DFT results

DFT (LDA) predicts that a bilayer of WSiGeN4 (N-Si-N-W-N-Ge-N from the bottom) on WSi2N4 in AbBcBbA BcCaCcB stacking (site order bottom to top, uppercase = anion, coherently strained layers) (remark: not checked against measurements) has an interlayer separation measured between the facing planes of atoms of 2.995 Å, a potential step (top vacuum minus bottom vacuum) of -384.2 mV, an interlayer C-mode frequency (rigid-layer approximation) of 14.1 cm-1 and an ω_LBM (rigid layers) of 22.8 cm-1.

rev-vdW-DF2 gives the dissociation of adsorbed SiCl2CH2CHCH2 into adsorbed CH2CHCH2 and SiCl2 on Ni/Si-terminated NiSi(010) (lattice parameters b < a < c) (remark: the saddle has no imaginary mode on a rigid slab) a C–Si distance in the transition state, breaking bond of 2.36 Å, a net atomic Bader charges summed over the adsorbate in the transition state of -1.24 e and a zero-point energy contribution to the forward activation barrier of -0.04 eV.

r2SCAN+rVV10 gives the band of the rock of CH3 bonded to N (the highest in wavenumber of 4 such; 3 modes per cell) at the reacting site after the step C-H* + Hf(NMe2)4 → C-Hf(NMe2)3* + HNMe2 on diamond(111), with one H on each top C atom (0.9 nm² cell) (remark: the product may have lower forms) a contribution of the assigned motion to the band of 63 %.

hybrid DFT (HSE06) predicts that the H(i)–S(O) center in monoclinic hafnium dioxide (most favourable atomic arrangement for each defect charge) (remark: not checked against measurements) has a variation in defect formation energy with Fermi level at the top of the valence band, charge state +3, isotropic volume change of -1.5% of 168 meV, a variation in defect formation energy with Fermi level at the top of the valence band, charge state +3, isotropic volume change of +1.5% of -214 meV, a formation energy at -2% (001) biaxial strain relative to the unstrained crystal, charge state +3, Fermi level at the valence band maximum of 310 meV, a formation energy at +2% (001) biaxial strain relative to the unstrained crystal, charge state +3, Fermi level at the valence band maximum of -455 meV, a formation energy change ΔE_form at the VBM for defect charge +3 (uniaxial stress ∥ [100], -1% strain) of -3 meV and a formation energy change ΔE_form at the VBM for defect charge +3 (uniaxial stress ∥ [100], +1% strain) of -10 meV.

r2SCAN+rVV10 gives Nb ad-cluster of 6 atoms on Ir(111) (unreacted adsorbed state) (remark: this method missed its lab check; the program warned about an electronic state) a total energy difference, heaped or upright configuration minus flat-lying configuration of 1.42 eV.

optB88-vdW//rev-vdW-DF2 predicts that OH* on Al/Cu-terminated η2-CuAl(001) (b < c < a) (simulation cell of 1.23 nm² in the surface plane) (remark: not checked against measurements; the surface itself rearranges) has a mean energy of formation per adsorbate from H2O(g) and H2(g) at 4.1 per nm² of -1.67 eV and a mean energy of formation per adsorbate from H2O(g) and H2(g) at 6.5 per nm² of -1.65 eV.

HSE06 ΔSCF on r2SCAN+rVV10 geometries gives an O atom (bonded to 2 Si of the surface) of reacted N2O (split into N2 (with no bond to the surface) and O (on Si)) on Si(100)-(2×1), with one NH2 and one H on each dimer, and every NH2 on the same side of the row (coverage 0.85 per nm²) (remark: not checked against measurements; other products may be lower) a ΔBE(O 1s) vs. O bonded to N in N2O(g) of -6.35 eV.

PBEsol at r2SCAN's lattice predicts that the B(C)–Al(Si) center in 4H-silicon carbide (P6_3mc, #186) (4H, q = +4, point group C3v) has an average B–C bond length over 4 bonds to the defect B of 1.756 Å.

DFT (PBEsol) gives Co (Fm-3m) (in tension along [111], other stresses relaxed) (remark: past the first instability in PBEsol) a lowest phonon frequency at 12.5% tensile strain (small-supercell wavevectors, translational modes excluded, negative if imaginary) of -1.78 THz and a lowest phonon frequency at 20% tensile strain (small-supercell wavevectors, translational modes excluded, negative if imaginary) of -3.65 THz.

DFT (r2SCAN) gives a Ga atom (neighbours O at 1.83, 1.85, 1.93, 1.99 and 2.18 Å; nearest metal Zn at 2.94 Å; 4.87 Å from the defect) at an O vacancy holding one H (charge 0; as H on metal; the missing O was bonded to 3 Ga; nearest metals Ga at 1.9 Å, Ga at 2.0 Å, Ga at 2.4 Å, Zn at 2.9 Å and Zn at 3.4 Å) in gallium zinc oxide (amorphous, 1 Ga per 1 Zn) (remark: a learned potential made the glass; it may ionize in a larger cell; this form is never the stable one in HSE06) a s contribution to the local spin moment in the PAW sphere of 0.004 electrons, a p-projected spin density integrated over the atomic PAW sphere of 0.001 electrons and a spin-up minus spin-down d occupation in the atom's PAW sphere of 0.000 electrons.

PBEsol on rescaled r2SCAN geometries predicts that a free-standing 0.95 nm diameter [110] nanowire of Al2Sc (Fd-3m) (21 atoms per repeat, as Al14Sc7) (remark: not checked against measurements; the density wasn't fully converged) has an excess energy with respect to bulk at 0 K of 0.751 eV atom⁻¹ and an excess energy per unit nominal surface area at 0 K of 1.60 J/m2.

r2SCAN+rVV10 gives the polar Pca2₁ phase of HfO2 with 6.25 cat.% Ba and compensating vacancies on 3.12% of O sites (polar-phase (111) in-plane lattice, ε_∥ = +2%, this phase in its lowest-energy epitaxial orientation, single quasirandom Hf30Ba2O62 supercell) (remark: not checked against measurements) a relative energy (polar Pca2_1 film = 0) of 0.0 meV per formula unit.

r2SCAN molecular dynamics predicts that one impact of a neutral 25 eV Ne atom on clean Mo(110) (incidence ⊥ surface, top-layer Mo 0.87 Å off the incident axis, another Mo 0.84 Å off it at depth 2.1 Å, slab T = 0 K, depth from the top host atom (+ below, − above)) (remark: one trajectory, not a mean) has a depth of the incident particle at 0.8 fs of -3.62 Å, a depth of the incident particle at 5 fs of -2.97 Å, a depth of the incident particle at 9.3 fs of -2.32 Å, a depth of the incident particle at 13.5 fs of -1.67 Å, a depth of the incident particle at 19.6 fs of -0.97 Å and a depth of the incident particle at 27 fs of -0.84 Å.

DFT (r2SCAN) gives a Zn atom (bonded to 4 O; 2.64 Å from the defect) at an O vacancy holding two H (charge +2; as one H on metal and a hydroxyl; the missing O was bonded to 2 In and 1 Zn; nearest metals In at 1.8 Å, Zn at 2.5 Å, Zn at 2.7 Å, In at 2.8 Å and Zn at 3.2 Å) in amorphous oxide with a metal composition of In:Ga:Zn = 2:1:2 (remark: not checked against measurements; a learned potential made the glass; the structure isn't a minimum in HSE06; includes a lasting rearrangement of the glass; without the cell's charged background, about 0.2 eV higher per unit of positive charge; with the core hole its sign may differ) an initial-state ΔBE(Zn 1s) vs. the Zn mean in the defect-free film of 0.37 eV and a change in the atom's initial-state Zn 1s binding energy on introducing the defect of 0.49 eV.

rev-vdW-DF2 gives a 6-layer WS2 polytype stacked AbA CaC BcB CaC AbA BcB (anion sites in capitals, lettered from the bottom) (site order: bottom to top, uppercase = anion) (remark: not checked against measurements) a lattice constant (fixed at the monolayer value) of 3.170 Å, a potential step (top vacuum minus bottom vacuum) of -61.1 mV and an out-of-plane 2D polarisation (positive upwards) of -0.541 pC/m.

PBEsol + Landauer transport predicts that Mg at the (10-13)[1-210] symmetric tilt grain boundary in hcp Ru (dopant on Ru site, 2.25 dopant atoms/nm²) (remark: the same calculation in r2SCAN missed its lab check on pure metals' clean boundaries; may not be converged) has an increase in resistance-area product over the clean boundary of 0.189 fΩ m², a RA product of 0.509 fΩ m², a mean electron reflection probability of 47.1 % and a Landauer conductance divided by cross-sectional area of 0.9245 ×10¹⁵ S/m².

LAK on r2SCAN geometries predicts that a Ga atom (bonded to 4 O; 2.65 Å from the defect) at interstitial H (charge -1; as H on metal; nearest metals Ga at 1.5 Å, Ga at 2.7 Å, Ga at 2.8 Å, Ga at 3.2 Å and Zn at 3.3 Å) in InGaZnO4 (amorphous, low density, 5.53 g/cm³) (remark: such values missed their lab check; a learned potential made the glass; usually not the lowest form at this charge; includes a lasting rearrangement of the glass) has a ⁷¹Ga quadrupolar coupling constant C_Q of -21.2 MHz.

HSE06 on r2SCAN geometries gives a Ga atom (bonded to 4 O; 2.94 Å from the defect) at interstitial H (charge +1; as a hydroxyl; nearest metals In at 2.6 Å, In at 2.7 Å, In at 2.7 Å, Zn at 2.9 Å and Ga at 2.9 Å) in amorphous oxide with a metal composition of In:Ga:Zn = 5:1:6 (remark: such values missed their lab check; a learned potential made the glass; includes a lasting rearrangement of the glass) a ⁷¹Ga quadrupolar coupling constant C_Q of 26.1 MHz.

DFT (r2SCAN) gives the V(Al)–S(N) center in aluminum nitride (AlN) (most favourable atomic arrangement for each defect charge) (remark: not checked against measurements) a lowest principal elastic dipole moment at charge -1 and E_F = E_v (positive sign: defect expands the lattice) of 8.3 eV, a middle eigenvalue of the elastic dipole tensor, charge state -1, E_F at the valence band maximum (positive for lattice expansion) of 16.0 eV and a largest principal elastic dipole component, q = -1, Fermi level referenced to and set at the VBM (positive sign for lattice dilation) of 19.8 eV.

DFT (r2SCAN) gives missing As atom near the interface of a HfO2 film on GaAs(110) (5.0 Å into the GaAs from interface 1, the upper (110) face of GaAs against HfO2, at a site bonded to 4 Ga, Fermi level at the VBM of GaAs, against grey As) (remark: one site in one model; not checked against measurements) a ΔE_f, charge state +3 of 3.66 eV, a ΔE_f, charge state +2 of 3.52 eV, a ΔE_f, charge state +1 of 3.04 eV, a ΔE_f, charge state 0 of 3.58 eV and a ΔE_f, charge state -1 of 4.10 eV.

r2SCAN on HSE06 geometries gives the H(i)–Hf(Ge) center in α-quartz germanium oxide (charge 0, spin 1/2, about C1 symmetry, nucleus: O with 1 Ge at 1.72 Å and 1 Hf at 1.93 Å, 3.38 Å from the atom with the most spin) (remark: this charge is never the stable one) a ¹⁷O quadrupolar coupling constant C_Q of -5.34 MHz and a spin density integrated over the atom's Voronoi cell of 0.024 electrons.

LDA + Kubo-Greenwood on PBEsol geometries predicts that randomly distributed Ir_Cu substitutional defects in copper (Cu) (Fm-3m, #225) (concentration of 12.0 per 100 host sites, no thermal vibrations, isotropic average) has a residual electrical resistivity of 69.0 uOhm cm and a residual resistivity per unit defect concentration of 5.7 μΩ cm per % of sites.

LAK on r2SCAN geometries predicts that an In atom (bonded to 5 O; to 6 O without the defect; 2.45 Å from the defect) at an O vacancy holding two H (charge 0; as two H on metals; the missing O was bonded to 3 In and 1 Ga; nearest metals In at 2.1 Å, Ga at 2.2 Å, In at 2.3 Å, In at 2.4 Å and In at 3.3 Å) in indium gallium oxide (amorphous, 3 In per 1 Ga) (remark: such values missed their lab check, which had only other elements; a learned potential made the glass) has a ¹¹⁵In C_Q of -237 MHz.

DFT (r2SCAN) predicts that Ni(i) in zinc(II) oxide (ZnO) (charge state +2, 2 unpaired electrons) has a nickel–oxygen distance for the 3 closest oxygen neighbors of 2.06 Å, a longitudinal force constant Φ_L(Ni–O) for the 3 O atoms nearest to Ni of 3.9 eV/Å², a d(Ni–O) for the 4th–6th nearest O atoms of 2.23 Å, a radial spring constant between nickel and the 4th to 6th closest oxygen atoms of 0.5 eV/Å², a nickel–zinc distance for the 3 closest zinc neighbors of 2.38 Å and a longitudinal force constant Φ_L(Ni–Zn) for the 3 Zn atoms nearest to Ni of 6.2 eV/Å².

DFT (PBEsol) gives the band of the O-H stretch of hydrogen-bonded OH bonded to two Al (one mode per cell) at the reacting site before the step Ru(chd)(CO)3 → Ru(chd)(CO)2* + CO (chd = 1,3-cyclohexadiene) on OH-terminated α-Al2O3(0001) with 15.3 bridging OH nm⁻² (lateral cell size 1.4 nm²) (remark: not checked against measurements) an integrated IR absorption intensity per cell, polarised along the surface normal of 0.2 km/mol.

TASK on r2SCAN geometries gives 3C-SiC:Mn (F-43m, [Mn] = 1.5×10²¹ cm⁻³, 3.12% of C sites) (neutral-dopant supercell, cell held at the pristine r2SCAN lattice, mirror-only site symmetry, spin-orbit coupling omitted) (remark: not checked against measurements; another form is close in energy, and other methods may prefer it) a Mn character of the CBM of 23 % and a CBM spin splitting (minority − majority) of 0.006 eV.

DFT (r2SCAN) gives Co migration by the vacancy mechanism in ZrC (Fm-3m) (on C's site, paired with a vacancy of C) (remark: this method missed its lab check) an activation energy of diffusion at a fixed vacancy concentration of 2.16 eV.

TASK predicts that an O vacancy near the interface of amorphous HfO2 on amorphous Al2O3 (5.0 Å into the amorphous Al2O3 from interface 1) (remark: one site in one model; includes a wider rearrangement of the stack; a lower state of another sort isn't counted; an unsure charge correction; a lower structure may be missing; the same calculation in HSE06 missed its lab check) has a trap energy E_T − E_V for the +2/0 transition, with respect to the a-HfO2 valence band of 2.94 eV.

harmonic transition-state theory on r2SCAN+rVV10//rev-vdW-DF2 predicts that the reaction SiH2Cl2* → SiHCl2* + H* on Ru/Si-terminated CsCl-type RuSi(110) precovered with 14.4 Si per nm² (0.97 nm² cell) (remark: the same calculation in rev-vdW-DF2 missed its lab check on clean surfaces' barriers) has a log10 of the forward rate constant in s⁻¹ at 200 °C of 4.0, a log10 of the forward rate constant in s⁻¹ at 300 °C of 5.4, a log10 of the forward rate constant in s⁻¹ at 400 °C of 6.4 and a log10 of the reaction probability per gas-surface collision at 300 °C of -7.3.

harmonic transition-state theory on RPBE//rev-vdW-DF2 predicts that cyclo[C(CH2)CHCHCHCH]* + O* → cyclo[C(CH)CHCHCHCH]* + OH* on Rh(100) has a log10 of the forward reaction rate per site in s⁻¹ at unit coverages and 200 °C of -2.1, a log10 of the forward reaction rate per site in s⁻¹ at unit coverages and 300 °C of 0.5, a log10 of the forward reaction rate per site in s⁻¹ at unit coverages and 400 °C of 2.3 and a log10 of the reverse rate constant in s⁻¹ at 300 °C, per site at unit coverages of 3.1.

HSE06 on r2SCAN geometries gives a Zn atom (bonded to 3 O at 1.87 to 1.90 Å) in amorphous oxide with a metal composition of In:Ga:Zn = 3:1:1 (defect-free, melt-quenched sample 5) (remark: such values missed their lab check; a learned potential made the glass) an electric quadrupole interaction constant C_Q(⁶⁷Zn) of 54.6 MHz.

r2SCAN ΔSCF on r2SCAN+rVV10 geometries predicts that an N atom (in a molecule with no bond to the surface; bonded to 2 C and Hf; one of 3 alike) of intact adsorbed HfCp(NMe2)3 on bare MgO(100) surface (surface coverage 0.71 nm⁻²) (remark: not checked against measurements) has a N 1s core-level shift (CLS) vs. N bonded to 2 C and Hf in gas-phase CpHf(NMe2)3, averaged over 3 such atoms of 0.09 eV, an initial-state part of the N 1s shift relative to N bonded to 2 C and Hf in gaseous HfCp(NMe2)3, a mean over 3 such atoms of 0.96 eV and a ΔBE_FS(N 1s) vs. N bonded to 2 C and Hf in gas-phase CpHf(NMe2)3, averaged over 3 such atoms of -0.87 eV.